- YMgCu4 (space group F-43m): PBEsol + Boltzmann transport (remark: the same calculation in r2SCAN missed its lab check) carrier mean free path of the electrons at 295 K, as the ρλ product over the electron-phonon resistivity 9.63 nm, current-weighted mean electron scattering length λ_mfp at 295 K 10.4 nm
- reaction Mo((CH3)3CN)2Cl2* + Zn* → Mo((CH3)3CN)2Cl* + ZnCl* on Mo(110): rev-vdW-DF2 r(Mo···Cl) of the scissile bond in the transition structure 3.91 angstrom, Cl-Zn bond length in the transition state (forming bond) 2.76 angstrom, ν_imag of the transition state (magnitude, slab frozen) 75 1/cm, net QTAIM charge on the adsorbate in the transition state -1.81 e, zero-point vibrational energy correction to the forward reaction barrier -0.02 eV
- amorphous In-Ga-Zn oxide (In:Ga:Zn = 1:3:2), O atom (neighbours Ga at 1.88 Å (which has 4 O), Ga at 1.91 Å (4 O), Zn at 2.00 Å (5 O), In at 2.30 Å (5 O)), defect-free, quenched sample 3, 1 eV broadening, energy scale calibrated to ZnO's measured peak: r2SCAN with a full core hole (remark: not checked against measurements; a learned potential made the glass) cross section at the 1st of 3 maxima in the O K-edge NEXAFS spectrum 1.04 Mb, σ_abs at O K-edge peak 2 of 3 1.29 Mb, absolute height of the 3rd of 3 oxygen K-edge absorption peaks 0.36 Mb
- Q³ α-cristobalite SiO₂(101) surface (4.9 SiOH nm⁻²), band of the antisymmetric Si-O stretch of O bonded to two Si (one mode per cell) at the reacting site after the step O-H* + SiMe2(NMe2)2 → O-SiMe2(NMe2)* + HNMe2, supercell cross-section 1.6 nm²: r2SCAN+rVV10 (remark: not checked against measurements; the product may have lower forms) infrared band strength per cell for out-of-plane polarisation 270 km/mol